| Formula | Space group | Case | Functional | Average volume per atom [Å^3/atom] |
|---|---|---|---|---|
| Zr7C3N4 | C2/m | +0.8% biaxial strain in the (001) plane | MACE-MPA-0 (machine-learned potential) | 12.7 |
| monoclinic ordered PbS0.25Se0.25Te0.5 | Pm, monoclinic | at 0.5 GPa | PET-OMAD-S (machine-learned potential) | 35.8 |
| tetragonal CoFeB2 | I-4m2, tetragonal | (001) plane strained biaxially by -0.75% | MACE-MPA-0 (machine-learned potential) | 7.7 |
| orthorhombic MgSiN2 | - | - | SevenNet-0+D3(BJ) (machine-learned potential) | 10.6 |